Simulation summary

* RhPtSb2 (space group P-3m1, trigonal): r2SCAN N_4d(E_F) of Rh in states/(eV·Rh atom) 0.52, N_5d(E_F) of Pt in states/(eV·Pt atom) 0.29, N_5s(E_F) of Sb in states/(eV·Sb atom) 0.064, N_5p(E_F) of Sb in states/(eV·Sb atom) 0.37
* EuYbSi4N7 (space group P6_3mc, hexagonal): r2SCAN N_5d(E_F) of Eu in states/(eV·Eu atom) 0.033, N_4f(E_F) of Eu in states/(eV·Eu atom) 4.13, N_5d(E_F) of Yb in states/(eV·Yb atom) 0.011, N_4f(E_F) of Yb in states/(eV·Yb atom) 3.82, N_3p(E_F) of Si in states/(eV·Si atom) 0.007, N_2p(E_F) of N in states/(eV·N atom) 0.049
* Au3InGaSn (space group P2_1/m, monoclinic): r2SCAN N_5d(E_F) of Au in states/(eV·Au atom) 0.071, N_5s(E_F) of In in states/(eV·In atom) 0.093, N_5p(E_F) of In in states/(eV·In atom) 0.36, N_4s(E_F) of Ga in states/(eV·Ga atom) 0.11, N_4p(E_F) of Ga in states/(eV·Ga atom) 0.28, N_5s(E_F) of Sn in states/(eV·Sn atom) 0.081
* Hf2Co3Si4 (space group Pbcn, orthorhombic): r2SCAN N_5d(E_F) of Hf in states/(eV·Hf atom) 0.72, N_3d(E_F) of Co in states/(eV·Co atom) 0.70, N_3p(E_F) of Si in states/(eV·Si atom) 0.16